formula & space group & method & result \\
\hline
orthorhombic Ga$_3$Al$_6$Sb$_5$As$_4$ & Imm2 & r2SCAN+rVV10 & shear modulus 38 GPa; Young's modulus 95 GPa \\
orthorhombic PtSnO$_4$ & Pnma & r²SCAN & density 8.17 g/cm³; energy above competing phases 106 meV/atom; cohesive energy 4.52 eV/atom \\